{"formula": "monoclinic hafnium(IV) oxide", "sg": "P2_1/c", "case": "pair made of Si on the Hf site and W on the Hf site, μ_tot(q = -2) = 2 μB, μ_tot(q = -3) = 1 μB, q = -2 in a metastable atomic configuration", "xc": "HSE06", "remark": "the pair isn't bound at some charges", "(2-/3-) level relative to the valence band maximum [eV]": 5.45, "(2-/3-) level's depth below the conduction band minimum [eV]": 0.27}
{"formula": "V_Si near the SiO2/Si0.75Ge0.25(001) interface (Si0.75Ge0.25 pseudomorphic to Si)", "case": "2.2 Å into Si0.75Ge0.25 from interface 1, local environment 1 Ge + 3 Si", "xc": "HSE06", "remark": "one site in one model; includes a wider rearrangement of the stack; the carrier is trapped on other atoms nearby; its rebonding leaves an atom further out short of a bond; not converged with the cell's size; this method missed its lab check", "trap energy E_T − E_V for the 0/-1 transition, with respect to the Si0.75Ge0.25 valence band [eV]": 0.79, "depth of the (0/-1) level below the Si0.75Ge0.25 conduction band minimum [eV]": 0.13, "E(0/-1) − E_V, with E_V of amorphous SiO2 [eV]": 4.53, "(0/-1) charge transition level below the CBM of amorphous SiO2 [eV]": 2.94}
{"formula": "magnesium monoxide (MgO)", "case": "Co on the Mg site, charge 0, spin 3/2, about D2h symmetry, nucleus: Co with 6 O at 2.12 to 2.13 Å, part of the defect and with the most spin", "xc": "DD-PBE0 on HSE06 geometries", "remark": "transition-metal guests' couplings missed their lab check; the orbital term is left out, and may be large", "A_iso(⁵⁹Co) [MHz]": -178, "b(⁵⁹Co) (defined by A_∥ = a + 2b) [MHz]": -31.4}
{"formula": "RuTi", "sg": "Pm-3m", "case": "Sn on Ru's site", "xc": "r²SCAN", "Bader charge on Sn [e]": -0.73, "atomic magnetic moment of tin [μ_B]": 0, "relaxation volume [Å3]": 7.6, "shortest tin-titanium distance [Å]": 2.76, "shortest tin-ruthenium distance [Å]": 3.05}
{"formula": "the reaction BHF* → BH* + F* on Ir(100)", "xc": "rev-vdW-DF2", "d(B–F) at the transition state for the bond being cleaved [Å]": 2.05, "magnitude of the TS imaginary frequency with the slab atoms held fixed [cm⁻¹]": 247, "transition-state net Bader charge of the adsorbate [e]": -0.19, "ZPE correction to the forward barrier [eV]": -0.02}
{"formula": "Si diffusion along the Σ5 (001) twist grain boundary in bcc W", "xc": "RPBE", "remark": "the same calculation in r2SCAN missed its lab check", "energy of substitutional Si relative to the lowest-energy Si configuration there [eV]": 0.00, "Si interstitial(cy) energy relative to the Si ground-state configuration there [eV]": 0.61}
{"formula": "wurtzite AlN", "sg": "P63mc", "case": "O on N's site next to Ti on Al's site, charge -1, spin 3/2, about C1 symmetry, nucleus: Al with 4 N at 1.81 to 1.90 Å, 3.2 Å from the atom with the most spin", "xc": "HSE06", "remark": "the isotropic part lacks core polarization", "²⁷Al principal hyperfine constant A_ii (smallest in magnitude) [MHz]": 11.5, "intermediate-magnitude principal value of the ²⁷Al hyperfine tensor [MHz]": 11.8, "largest-magnitude principal value of the ²⁷Al hyperfine tensor [MHz]": 14.0}
{"formula": "outward diffusion of B at the Cu(100) surface", "case": "1.7 B atoms/nm², from its most stable site up to 2.15 Å deep to that on the surface", "xc": "RPBE on rescaled rev-vdW-DF2 geometries", "remark": "not checked against measurements; a host atom moved far off its site; metastable, as a structure with a displaced host atom lies lower", "overall ΔE‡ (no ZPE correction) [eV]": 0.15}
{"formula": "NH adsorbed on the mixed aluminum/nickel-terminated (110) face of NiAl already covered with 7.5 Al(CH3) species per square nanometer", "case": "A = 0.94 nm²", "xc": "RPBE//rev-vdW-DF2", "remark": "the same calculation in rev-vdW-DF2 missed its lab check on clean surfaces; an adsorbed state may be short-lived", "formation energy relative to NH3(g) and H2(g) [eV]": 0.92, "adsorption energy difference from the bare surface (positive if weaker) [eV]": 0.74}
{"formula": "TiAlN2", "sg": "I41/amd", "case": "Cd on Al's site, an ordered alloy", "xc": "optB86b-vdW on r2SCAN geometries", "remark": "not checked against measurements", "heat of solution of cadmium (references: bulk Cd and bulk Al) [eV]": 4.79}
{"formula": "molybdenum (Mo)", "sg": "Im-3m", "case": "random distribution of S on the Mo sublattice, N_defects/N_sites = 12.0/100", "xc": "PBEsol", "DOS at E_F [states/(eV atom)]": 0.67}
{"formula": "α-cristobalite SiO2(101) with 4.9 Q³ silanols/nm²", "case": "C atom (in a molecule with no bond to the surface; bonded to 3 H and N; one of 4 alike) of intact adsorbed tetramethylethylenediamine, adsorbed at a surface density of 0.61 × 10¹⁴ per cm²", "xc": "PBEsol ΔSCF on r2SCAN+rVV10 geometries", "remark": "not checked against measurements", "core-level C 1s binding-energy shift (relative to C bonded to 3 H and N in gaseous tmeda) [eV]": 0.58}